DFT results

(010) surface of β-Ga$_2$O$_3$, hydroxylated with 5.8 terminal and 5.8 bridging OH groups per nm², following adsorption of 4.4 HF per nm², reaction HF(g) → HF(surface, split or whole), lateral cell area of 1.37 nm² by r²SCAN+rVV10 (remark: not checked against measurements) => mean reaction energy (from zero up to this coverage) -1.36 eV, mean reaction energy (from 2.9 per nm² up to this coverage) -1.34 eV
atomic fluorine adsorbed on the clean (0001) facet of Ti, 0.84/nm² coverage by RPBE (remark: the slab's magnetism is unchecked) => shortest bond from adsorbate F to surface Ti 2.12 Å